First-principles data

When RbHgGeF6 in P-1 is calculated with HSE06 hybrid DFT, the theoretical minimum vertical gap between the valence and conduction bands is 5.53 eV, the bandgap calculated with spin–orbit coupling (SOC) is 5.51 eV, the theoretical density is 4.20 g/cc and the ΔE vs. competing phases is 37 meV atom⁻¹.
We ran r²SCAN, static, by perturbation theory on LuHCl2 in R3m and found that its static Kurtz–Perry effective NLO coefficient d_KP is 0.39 pm/V and its maximum static SHG coefficient for parallel polarizations is 0.56 pm/V.